Computed values

Nb (Im-3m), Mn on Nb's site by PBEsol (remark: it's magnetic in only some functionals) => Mn defect site moment along the supercell's total magnetic moment 1.66 μ_B
copper dialuminide (I4/mcm), manganese on the aluminum site (Mn_Al) by PBEsol => Mn defect site moment along the supercell's total magnetic moment 3.29 μ_B
elemental silver (Fm3̄m), substitutional manganese atom (Mn_Ag) by RPBE => Mn defect site moment along the supercell's total magnetic moment 4.29 μ_B
iridium (Fm3̄m), substitutional manganese atom (Mn_Ir) by PBEsol => Mn defect site moment along the supercell's total magnetic moment 2.40 μ_B
gold (Fm3̄m), substitutional manganese atom (Mn_Au) by RPBE => Mn defect site moment along the supercell's total magnetic moment 4.23 μ_B